Computed values

## trigonal GaB5N3P3 (P3m1)
r2SCAN+D3(BJ) results
remark: doubtful: the k-mesh, or the interpolation on it, may be too coarse
density of electronic states g(E) within roughly 0.4 eV on either side of the Fermi level: 0.092 states/eV per atom